DFT (r2SCAN) run on cubic rocksalt (B1) ZnS with 33.3% magnesium substitution on the cation sublattice, stress-free, Zn32Mg16S48 SQS supercell, one configuration (remark: not checked against measurements) finished: a-axis lattice parameter = 5.115 Å